Computed values

Calculations on SrClF (space group F-43m) with PET-OMAD-S (machine-learned potential) (remark: doubtful: the cell and its end members may not have kept one structure) yield an energy of mixing ΔE<sub>mix</sub> (reference states: SrF<sub>2</sub> and SrCl<sub>2</sub>, both in space group Fm-3m) of 194.6 meV atom⁻¹.
With r2SCAN meta-GGA, we obtain for IrO2 (space group P42/mnm) (at 3 GPa) a ρλ figure of merit for c-axis transport of 15.95 10⁻¹⁶ Ω m².